[r2SCAN meta-GGA] rhombohedral LaAlO3 (R-3c), F on O's site: shortest F–Al separation, defect charge +1 = 2.01 angstrom, distance of the F atom from the lattice site, charge +1 = 0.01 angstrom